DFT results

Within r2SCAN on HSE06 geometries, N_O–Ge_Zr in monoclinic ZrO₂ (space group P2₁/c) (charge 0, spin 1/2, on the O site with 3 Zr at a mean 2.09 Å, about C1 symmetry, nucleus: Zr with 6 O at 2.05 to 2.31 Å and 1 N at 2.25 Å, 2.25 Å from the atom with the most spin) (remark: this charge is never the stable one; the isotropic part lacks core polarization; in a test radical the isotropic part was over 25% off the all-electron value) is found to have an axial hyperfine parameter b of ⁹¹Zr (defined by A∥ = a + 2b) of 0.76 MHz.